First-principles data

formula	system	method	remark	reactive chemisorption energy, gas-phase reference (negative = exothermic) [eV]
W(NtBu)2(NMe2)2 adsorbed on bare Ti(0001)	coverage 0.64 per nm², reacted: split into WC12H28N4 (on Ti) and 2 × H (on Ti), 2 C-H bonds opened	vdW-DF2	the same calculation in r2SCAN+rVV10 missed its lab check; other products may be lower	-5.22
SiH2(NHtBu)2 adsorbed on bare Pt(111)	coverage 0.60 per nm², reacted: split into SiC8H20N2 (on Pt) and 2 × H (on Pt), 2 Si-H bonds opened	rev-vdW-DF2	the same calculation in r2SCAN+rVV10 missed its lab check; other products may be lower	-4.17
InMe3 adsorbed on chlorinated α-Al2O3(0001), with 5.1 terminal Cl and 5.1 bridging OH per nm²	coverage 0.73 per nm², reacted: split into InC2H6Cl (with Cl from the surface, on Cl) and CH3 (on Al), 1 In-C bond opened	ωB97M-V//r2SCAN+rVV10	not checked against measurements; other products may be lower	-0.98
AsH3 adsorbed at the bare (10-10) facet of AlN	coverage 1.08 per nm², reacted: split into AsH2 (on Al) and H (on N), 1 As-H bond opened	ωB97M-V//r2SCAN+rVV10	not checked against measurements; other products may be lower	-2.09
WCl5 on θ-TaN(0001), clean Ta-terminated slab	coverage 1.12 per nm², reacted: split into WCl2 (on Ta) and 3 × Cl (on Ta), 3 W-Cl bonds opened	r2SCAN+rVV10	this method missed its lab check; the surface is metastable, as it has a lower form; other products may be lower	-9.87
H3Si-N(CH3)2 adsorbed on the bare (110) surface of RuO2	coverage 0.85 per nm², reacted: split into SiC2H7N (on O and Ru), H (on O) and H (on Ru), 2 Si-H bonds opened	r2SCAN+rVV10	this method missed its lab check; the slab's magnetism is unchecked; the slab's magnetism is probably much exaggerated; other products may be lower	-4.90
CH3CH2OH/IrO2(110) (bare surface)	coverage 0.83 per nm², reacted: split into C2H5O (on Ir) and H (on O), 1 O-H bond opened	r2SCAN+rVV10	this method missed its lab check; the thin slab distorts; other products may be lower	-3.06
WF6 + bare diamond(100)-(2×1) symmetric-dimer system	coverage 0.99 per nm², reacted: split into WF4 (on C) and 2 × F (on C), 2 W-F bonds opened	RPBE-D3//r2SCAN+rVV10	the same calculation in r2SCAN+rVV10 missed its lab check; other products may be lower	-1.71
H2O2 adsorbed on Cl-terminated Si(111), with one Cl on each top Si atom	coverage 0.87 per nm², reacted: split into OH2 (unbound) and O (on Si), 1 O-O and 1 O-H bonds opened and 1 O-H bond formed	HSE06-D3//r2SCAN+rVV10	not checked against measurements; other products may be lower	-4.26
AlMe2(OiPr) adsorbed on W(110), with half a layer of O in threefold hollows (2×1)	coverage 0.88 per nm², reacted: split into AlC4H10O (on O and W) and CH3 (on W), 1 Al-C bond opened	rev-vdW-DF2	not checked against measurements; counts from the monomer, though the vapour can be largely dimers; other products may be lower	-2.43
SiH2I2 on bare hex-La2O3(0001)	coverage 0.83 per nm², reacted: split into SiH2I (on La and O) and I (on La), 1 I-Si bond opened	ωB97M-V//r2SCAN+rVV10	not checked against measurements; other products may be lower	-2.87
SiH3(NMe2) adsorbed on Ge(100)-(2×1), with one SH and one H on each dimer, and every SH on the same side of the row	coverage 0.78 per nm², reacted: SiC2H10N (with H from the surface, unbound)	ωB97M-V//r2SCAN+rVV10	not checked against measurements; other products may be lower	-0.43
SiH3(NiPr2) on bare tetragonal rutile TiO2(110)	coverage 0.87 per nm², reacted: its Si on 1 O, rearranged, and in the adsorbate 1 Si-H bond opened and 1 N-H bond formed	HSE06-D3//r2SCAN+rVV10	not checked against measurements; electrons probably enter the slab's conduction band, so it's sensitive to the cell and method; depends on the slab's thickness; other products may be lower	-1.88
ClF3 adsorption on chlorinated monoclinic HfO2(-111) bearing 2.3 μ1-Cl and 6.9 μ2-Cl per nm²	coverage 0.76 per nm², reacted: split into F2Cl2 (with Cl from the surface, on Hf) and F (on Hf), 1 Cl-F bond opened	ωB97M-V//r2SCAN+rVV10	not checked against measurements; other products may be lower	-1.41
ZnEt2 adsorbed on bare rutile GeO2(110)	coverage 0.93 per nm², reacted: split into ZnC2H5 (on O) and C2H5 (on Ge), 1 Zn-C bond opened	ωB97M-V//r2SCAN+rVV10	not checked against measurements; depends on the slab's thickness; other products may be lower	-2.96
Si2Cl6/GaN(0001) with NH2 and NH3 on the top-layer Ga atoms in a 3:1 ratio	coverage 0.95 per nm², reacted: split into Si2NH2Cl5 (with NH2 from the surface, unbound) and Cl (on Ga), 1 Si-Cl bond opened	r2SCAN+rVV10	not checked against measurements; the slab has an unscreened polarization field; other products may be lower	-1.61